First-principles data

According to a test of r²SCAN+U's magnetic order (no splitting calculated), LiMnFeO4 [Cc] has a HSE06-calculated average altermagnetic (AM) splitting of opposite-spin bands of 0.000 eV.
According to r²SCAN+U+rVV10, FeOF [Pmn21, no. 31] has a volume per atom of 10.9 Å3/atom.
According to DFT-PBE, Ti4TaSi3 [I4/mcm, no. 140] has a net magnetization of 0.00 μB per atom.
At the DFT-r2SCAN level, orthorhombic PdSn (spin polarization neglected) shows a formation energy of -0.51 eV/atom.
At the r²SCAN+rVV10 level, NiPdAs [P-62m] shows a density of 9.76 g cm⁻³, a cohesion energy of 4.46 eV/atom and a N(EF) of 0.614 per eV per atom. In experiments on NiPdAs (majakite), the density is 10.5 g/cm³ (calculated from cell, X-ray).
According to r²SCAN+rVV10, CsMo3Te6 [P21/m, no. 11] (remark: the magnetic order is undecided) has a maximum local magnetic moment of 0.16 μB, a μ0M of 0.01 T, an abs(P(EF)) of 29 % and a ferromagnetic stabilization energy relative to the lowest competing magnetic order of 0.0 meV per magnetic atom.
According to r²SCANh, TlBO3 [Pnma, no. 62] has a net magnetization of 0.00 μB per atom.
According to DFT-HSE06, NaSmS2 [P-3m1, no. 164] (remark: 4f levels left out) has a calculated Eg of 2.98 eV.
At the DFT-r2SCAN level, LaIrPtGeSi [P4/nmm, no. 129] shows a net magnetization of 0.00 μB per atom.
According to DFT-r2SCAN, Cs3TlPb4 [Cmcm, no. 63] has a volume per atom of 50.6 Å3/atom.
At the HSEsol level, K2AgRhCl6 [P21/c, no. 14] shows a calculated Eg of 2.60 eV.
At the DFT-r2SCAN level, NaGaH3 [P21/c, no. 14] shows an average energy required to remove all H2 of 0.35 eV per molecule and a total releasable H2 content by weight of 3.16 %.
According to DFT-HSE06, CuAuSnTe3 [Cc, no. 9] has a density of 6.83 g cm⁻³ and an E_hull (compound itself excluded from the hull) of 23 meV per atom.
According to DFT-r2SCAN, CdGeO3 perovskite [Pnma] has a G-modulus of 111 GPa and a modulus of elasticity of 283 GPa.
According to DFT-PBE, Bi2O3 [Pccn, no. 56] has a net magnetization of 0.00 μB per atom.
At the r²SCAN+rVV10 level, Tl2ThCl6 [C2/c, no. 15] shows a calculated Eg of 4.01 eV.
According to r²SCAN (on a learned potential's structures, which DFT didn't relax again where its forces were small, with any size correction from that potential's own relaxations), Li2SiO3 [Cmc21, no. 36] (ion: Li, by: vacancy, directions: 3) has an Em (Li vacancy, 3D) of 0.84 eV.
According to r²SCAN+U+rVV10, LiFeW3Cl12 [P312, no. 149] has a volume per atom of 22.9 Å3/atom.
According to DD-r²SCANH with spin-orbit coupling, LuMoO4(OH) [C2/c, no. 15] has a calculated Eg of 7.27 eV.
At the r²SCAN+U level, Li2Ni2TeO6 [C2/m, no. 12] shows a calculated direct band gap of 3.25 eV.
At the DFT-HSE06 level, Cs2NaAlP2 [Ibam, no. 72] shows a calculated Eg of 2.28 eV.
At the r²SCAN+rVV10 level, Th2NF5 [I41/amd, no. 141] shows a density of 8.35 g cm⁻³ and a cohesion energy of 6.65 eV/atom.
According to rev-vdW-DF2, rucklidgeite (PbBi2Te4) has a density of 7.81 g cm⁻³ and an E_hull (compound itself excluded from the hull) of -9 meV per atom. In experiments on PbBi2Te4 (R-3m), the density is 7.92 g/cm³ (trigonal).
According to DFT-r2SCAN, Sr2MnIF5 [C2/m] has a volume per atom of 18.2 Å3/atom.